Task: estimate the evGW0@PBEsol result for orthorhombic Au2CdSiSe4 [Pmn21].
Answer: theoretical direct gap E_g,dir 1.853 eV and 50th-percentile optical transition energy 5.092 eV

Task: estimate the HSE06 result for CaAl2ZrO6 [R32].
Answer: theoretical direct gap E_g,dir 5.341 eV and harmonic average of the effective mass of holes over crystal directions 0.960 mₑ

Q: What does LDA give for CsKCu2C4 [P4/mmm]?
A: The theoretical direct gap E_g,dir is 1.734 eV.

Task: estimate the HSE06 result for monoclinic Sc3AsOS2 [C2/m].
Answer: theoretical direct gap E_g,dir 0.622 eV

Q: What does rVV10 give for monoclinic C10H10Cl6IN2P [C2/m]?
A: The theoretical direct gap E_g,dir is 1.578 eV.

Q: What does HSE06+D3(BJ) give for trigonal ordered Ga0.625Al0.375Se0.625S0.375 [P3m1]?
A: The theoretical direct gap E_g,dir is 2.319 eV.

Task: estimate the HSE06+D3(BJ) result for rhombohedral PtN2O2 [R-3m] (+2.4% uniaxial strain along [1-100], other dimensions held).
Answer: theoretical direct gap E_g,dir 3.699 eV and 50th-percentile optical transition energy 6.918 eV

Q: What does PBE0 give for tetragonal Al2SSe2 [I41md] (-1.2% uniaxial strain along [110])?
A: The theoretical direct gap E_g,dir is 4.273 eV.

Task: estimate the HSE12 result for rhombohedral CsKInBi intermetallic [R3m].
Answer: theoretical direct gap E_g,dir 1.048 eV and harmonic average of the effective mass of holes over crystal directions 0.563 mₑ

Task: estimate the r²SCAN+D3(BJ) result for triclinic C8H10N14O4 [P-1] (-1% biaxial strain in the (001) plane).
Answer: theoretical direct gap E_g,dir 2.349 eV

Task: estimate the r²SCAN+D3(BJ)-ATM result for triclinic C2H6N10S2 [P-1].
Answer: theoretical direct gap E_g,dir 2.571 eV

Task: estimate the HSE06+D3(BJ) result for Ti3S3SeTe2 [Cm].
Answer: theoretical direct gap E_g,dir 0.799 eV